Simulation summary

We ran GFN1-xTB (tight binding) on a nanosheet of WMoSe$_4$ (-1.2% biaxial strain in its plane) and found that its strain energy E$_s$ is 3.122 meV per atom and its average in-plane stress (tensile positive) is -1.352 N/m.